DFT results

| Formula | Symmetry | Case | Functional | Remark | Result |
|---|---|---|---|---|---|
| C14 SrMg2 | P63/mmc | (0001) surface, ending in half a plane of Mg over Sr | DFT (r2SCAN) | - | azimuthally averaged tensile surface stress 0.6 N/m |
| RuSbS | P21/c | Br on S's site | r2SCAN with HSE06 band edges | - | ZPL energy for hole capture by the 0 charge state 0.97 eV; Franck-Condon shift dFC for capture of a hole by a center of charge 0 0.18 eV; ⟨ħω⟩ (h⁺ capture, initial q = 0) 30 meV; lower-bound Huang-Rhys factor for capture of a hole by the defect with charge 0 6.2; classical barrier for nonradiative hole capture in charge state 0 0.84 eV; emission peak energy for radiative hole capture in charge state 0 0.79 eV |
| ZnInGaO4 (IGZO) | R3m | P_In, in the growth regime where the defect forms most readily | r2SCAN with HSE06 band edges | further charges may be stable | formation energy for EF in the middle of the band gap 1.08 eV |
| Ga2GeTe | I-42d | V_Te, in the growth regime where the defect forms most readily | r2SCAN+rVV10 with HSE06 band edges | - | defect formation energy of the +2 charge state for EF at the valence band edge 2.09 eV; defect formation energy of the +1 charge state for EF at the valence band edge 2.37 eV; defect formation energy of the 0 charge state for EF at the valence band edge 2.41 eV; defect formation energy of the -1 charge state for EF at the valence band edge 3.30 eV |
| Ti1.5Cr0.5AlC | P63/mmc | random alloy | DFT (r2SCAN) | - | average volume per atom 13 Å³ per atom |
| GeHfTe | P4/nmm | V_Te (q = 0), Te-rich growth conditions | r2SCAN+rVV10 | - | defect formation enthalpy ΔHf 3.6 eV |
| Ba2Se2Te | I4/mmm | As_Se | r2SCAN+rVV10 with HSE06 band edges | - | photoluminescence linewidth at 300 K for recombination of a conduction-band electron with the defect in charge state 0 0.34 eV |
| AlAuS2 | P63/mmc | (10-11)-oriented surface, terminated by half a layer of Al, with S beneath, from the bulk band edges | hybrid DFT (HSE06) | - | E_vac − E_CBM 3.9 eV |